Calculated properties

We ran r²SCAN+U on Sr₂CoOsO₆ in P1̄ and found that its field gradient Vzz (Os) is -21.4 ×10²¹ V/m², its field gradient's asymmetry (Os) is 0.35, its quadrupole coupling size (Os) is 445 MHz and its highest NQR line (Os) is 227 MHz. When Mg₂Pd₅Au₂ in C2/m is calculated with DFT-r2SCAN, the field gradient Vzz (Au) is 8.32 ×10²¹ V/m² and the field gradient's asymmetry (Au) is 0.24. When LiZr3Ir4 in I4/mmm is calculated with DFT-r2SCAN, the field gradient Vzz (Ir) is 10.3 ×10²¹ V/m², the field gradient's asymmetry (Ir) is 0.02, the quadrupole coupling size (Ir) is 204 MHz and the highest NQR line (Ir) is 102 MHz. When Ca₂Au₂Ga in Immm is calculated with DFT-r2SCAN, the field gradient Vzz (Au) is 26.4 ×10²¹ V/m² and the field gradient's asymmetry (Au) is 0.28. We ran DFT-r2SCAN on MoMnPt₂ in P4/mmm and found that its field gradient Vzz (Pt) is 0.35 ×10²¹ V/m² and its field gradient's asymmetry (Pt) is 0.00. When SrMgPt₂In in I4̄m2 is calculated with DFT-r2SCAN, the field gradient Vzz (Pt) is -20.7 ×10²¹ V/m² and the field gradient's asymmetry (Pt) is 0.55. We ran DFT-r2SCAN on Pt₂HfGa in P6₃/mmc and found that its field gradient Vzz (Pt) is -16.0 ×10²¹ V/m² and its field gradient's asymmetry (Pt) is 0.00. When PbSnSe₂ in P4/mmm is calculated with r²SCAN+rVV10, the field gradient Vzz (Pb) is 0.19 ×10²¹ V/m² and the field gradient's asymmetry (Pb) is 0.00. When Hf₄Ni₃Pt in Pmm2 is calculated with DFT-r2SCAN, the field gradient Vzz (Pt) is 35.5 ×10²¹ V/m² and the field gradient's asymmetry (Pt) is 0.28. When MnPd4Au in Cmmm is calculated with DFT-r2SCAN, the field gradient Vzz (Mn) is 0.42 ×10²¹ V/m², the field gradient Vzz (Au) is -9.71 ×10²¹ V/m² and the field gradient's asymmetry (Au) is 0.25. When Rb₃HgGe₂Br₉ in P3̄m1 is calculated with r²SCAN+rVV10, the field gradient Vzz (Hg) is -0.33 ×10²¹ V/m², the field gradient's asymmetry (Hg) is 0.00, the quadrupole coupling size (Hg) is 3.08 MHz and the highest NQR line (Hg) is 1.54 MHz. We ran DFT-r2SCAN on K₂IrAgH₆ in P3̄m1 and found that its field gradient Vzz (Ir) is 9.91 ×10²¹ V/m² and its field gradient's asymmetry (Ir) is 0.00. When iridium(III) sulfide in Pbcn is calculated with DFT-r2SCAN, the field gradient Vzz (Ir) is 3.96 ×10²¹ V/m², the field gradient's asymmetry (Ir) is 0.99, the quadrupole coupling size (Ir) is 78.1 MHz and the highest NQR line (Ir) is 44.9 MHz. When Li₄GeIrO₆ in C2 is calculated with DFT-r2SCAN, the field gradient Vzz (Ir) is -30.3 ×10²¹ V/m² and the field gradient's asymmetry (Ir) is 0.26. When Sr₃ZnBi in C2/m is calculated with r²SCAN+rVV10, the field gradient Vzz (Zn) is 3.00 ×10²¹ V/m², the field gradient's asymmetry (Zn) is 0.75, the quadrupole coupling size (Zn) is 8.85 MHz, the highest NQR line (Zn) is 2.44 MHz, the field gradient Vzz (Bi) is 13.7 ×10²¹ V/m² and the field gradient's asymmetry (Bi) is 0.52. When Sr₂Ir₃AuSn₄ in P4̄m2 is calculated with DFT-r2SCAN, the field gradient Vzz (Au) is 14.1 ×10²¹ V/m² and the field gradient's asymmetry (Au) is 0.00.